First-principles data

Q: What does PBE+SOC give for CsCl-type NiAl?
A: The N(E) within ~0.2 eV of EF is 0.408 states/eV per atom and the average vF is 7.058 10⁵ m/s.

Q: What does DFT-LDA give for cubic perovskite CsHgCl3?
A: The N(E) within ~0.2 eV of EF is 0.086 states/eV per atom.

Q: What does DFT-LDA give for TaSi [Cmmm]?
A: The N(E) within ~0.2 eV of EF is 0.411 states/eV per atom and the average vF is 8.350 10⁵ m/s.

Task: estimate the GGA-PBEsol result for ScBiFe2O6 [P4/mmm].
Answer: N(E) within ~0.2 eV of EF 0.564 states/eV per atom, spin polarization ratio near the Fermi energy -72.75 % and max. atomic spin moment ms 2.286 μ_B